Crystal & Symmetry & Case & Method & Remark & Result \\
\hline
Mg2Nb2Ti & I4/mmm & - & mBEEF & - & volume 18.6 Å³/atom \\
P4O2S2TeSe & Cm & - & r²SCAN+D3(BJ) & - & lowest optical phonon at the zone centre (negative if imaginary) -437.5 cm⁻¹ \\
MgWS4 & P2/c & - & DFT-r2SCAN & - & lowest optical phonon at the zone centre (negative if imaginary) 40.08 cm⁻¹ \\
Ca2Zn3La & P4/mmm & - & DFT-r2SCAN & - & volume 25.1 Å³/atom \\
ZnCd4S4Te & I-4 & - & DFT-r2SCAN & - & mean electron effective mass 0.14 m_e \\
Ba2CaSeO6 & Fm-3m & - & DFT-PBEsol & - & bulk modulus 123 GPa \\
LaIr & R-3m & - & DFT-r2SCAN & doubtful: the average over energy may be far from the value at the Fermi level itself, and can even change the other way & density of states within about 0.2 eV of the Fermi level 0.749 states/eV per atom \\
Ir4GeSi & P4/mmm & - & DFT-PBEsol & without LO-TO splitting & highest zone-center phonon frequency 380 cm-1 \\
Nb3CuAu2Zn6 & Cmmm & - & MACE-MPA-0 (machine-learned potential) & - & bulk modulus 135 GPa \\
Sn3S2Se & Immm & - & DFT-r2SCAN & - & volume 25.5 Å³/atom \\
InSe & C2/m & - & rVV10 & doubtful: it relaxed to a cell whose proportions differ from the given one's by over 8% & volume 28.0 Å³/atom \\
Mg2HgZnTe4 & P-4m2 & - & DFT-r2SCAN & - & computed smallest direct gap 1.437 eV \\
YSc2InN4 & Pmmm & - & DFT-PBEsol & - & volume 12.3 Å³/atom \\
KNaMg2Bi2 & P4mm & - & AM05 & - & volume 31.7 Å³/atom \\
half-Heusler TiIrSb & F-43m & at 2 GPa & DFT-HSE06 & without LO-TO splitting & highest zone-center phonon frequency 240 cm-1 \\
BeCd2SeTe2 & P3m1 & - & PET-OMAD-S (machine-learned potential) & - & elastic constant C44 14.96 GPa; Poisson's ratio (Hill average) 0.368; longitudinal speed of sound in a polycrystal 3.373 km/s; transverse speed of sound in a polycrystal 1.539 km/s; elastic Debye temperature 169.7 K \\
Sc4ZrC4 & I4/m & - & SevenNet-0 (machine-learned potential) & - & formation energy -0.56 eV/atom \\
Mg2Cd2Se2TeS & P1 & - & TASK & - & mean electron effective mass 0.26 m_e \\
Sr2RuBO6 & Fm-3m & - & DFT-PBEsol & not the ground state; doubtful & formation energy -1.85 eV/atom \\
CSi5 & Cmc21 & - & DFT-r2SCAN & - & density 2.369 g/cm³; mean distance to the nearest neighbour 2.079 Å; lattice constant a 3.521 Å; lattice constant b 10.03 Å; lattice constant c 12.10 Å; mean distance from the C site to its 4 nearest neighbours 2.001 Å \\
LaRhGa & Amm2 & - & PET-OMat-S (machine-learned potential) & - & volume 22.8 Å³/atom \\
Nb2O2I3Br & P1 & - & rVV10 & doubtful & hole mass (harmonic mean over directions) 3.546 m_e \\
W2Mo2Te5Se3 & Pm & - & DFT-HSE06 & - & computed band gap 1.25 eV \\
Sr2Cu & I4/mcm & - & DFT-PBEsol & - & formation energy 0.06 eV/atom \\